First-principles data

r²SCAN gives KCr3S5 (C2/m) a ρ of 3.43 g/cc, an energy relative to the most stable decomposition products of -10 meV/atom and an atomization energy per atom of 4.08 eV per atom.